| crystal | system | method | remark | result |
|---|---|---|---|---|
| 4H-silicon carbide | nearest-neighbor C_i–O_i pair, 4H polytype, charge -2, on the C site with 4 Si at 1.88 to 1.90 Å, atom: O with 1 C at 1.44 Å and 3 Si at 1.86 to 2.01 Å, part of the defect | HSE06 ΔSCF on r2SCAN geometries | such values missed their lab check | O 1s binding energy minus that of oxygen substituting for carbon in charge state +2 -3.84 eV |
| HfO2 (amorphous, bare surface) | O atom (bonded to H and C, and to Hf of the surface; donating an H bond to O) of intact adsorbed EtOH, coverage 0.84 × 10¹⁴ cm⁻² | HSE06 ΔSCF on r2SCAN+rVV10 geometries | not checked against measurements; one small patch, and a learned potential made the glass; at best metastable, as a reacted form is lower | O 1s CLS vs. O bonded to H and C in gas-phase ethanol -0.89 eV |